Simulation summary

Q: What does hybrid DFT (HSE06) give for a zinc interstitial in ordered Ga₀.₅Al₀.₅Sb in P4̄m2, tetragonal (ordered alloy, elemental reference states for all atomic chemical potentials) (remark: a lower state may be missing; not checked against measurements)?
A: The defect formation enthalpy with the Fermi energy at midgap is 1.43 eV, the equilibrium charge state for a mid-gap Fermi level is 1 e, the E_form at the VBM (q = +1) is 0.89 eV and the E_form at the VBM (q = 0) is 1.78 eV.